With DD-RSH-CAM, we obtain for Mn replacing Ga in wurtzite GaN a distance between Mn and its nearest neighbor N in the -1 charge state of 2.07 Å and a distance of the Mn atom from the lattice site, charge -1 of 0.01 Å.